First-principles data

Pt2Te (P63/mmc) by SevenNet-l3i5 (machine-learned potential) → bulk modulus 145 GPa
MoMnOsZn (#216) by MACE-MPA-0 (machine-learned potential) → bulk modulus 211 GPa
SrCaSiO4 (Cmcm) by r2SCAN → bulk modulus 153 GPa
AgBi2Sb (#47) by MACE-MPA-0 (machine-learned potential) → bulk modulus 54 GPa